Calculated properties

BEEF-vdW on rev-vdW-DF2 geometries gives an ordered monolayer of the alcohol C12H26O (R-OH → RO* + H*, R = dodecyl, H* on a surface anion) on pristine RuO₂(110) (2.55 molecules/nm², 1 per cell) (remark: not checked against measurements; r2SCAN+rVV10's magnetism here may be an artefact) a substrate work function before coating of 5.78 eV. rev-vdW-DF2 predicts that an ordered monolayer of the phosphonic acid C18H39O3P (R-PO(OH)2 → RPO3* + H2, R = octadecyl) on bare Al(111) (3.63 molecules per nm², 1 per cell) (remark: not checked against measurements) has a substrate work function before coating of 4.28 eV. optB88-vdW on rev-vdW-DF2 geometries gives an ordered monolayer of the amine C8H19N (R-NH2 → RNH2*, R = octyl) on adsorbate-free Nb(110) surface (5.21 molecules/nm², 2 per cell) (remark: not checked against measurements; noisy by about 0.05 eV) a substrate work function before coating of 4.70 eV. r2SCAN+rVV10 on rev-vdW-DF2 geometries predicts that an ordered monolayer of the thiol C8H18S (R-SH → RS* + ½ H2, R = octyl) on clean tetragonal W₂N(001) with the β-Mo₂N structure (5.46 molecules/nm², 1 per cell) (remark: not checked against measurements) has a substrate work function before coating of 3.92 eV.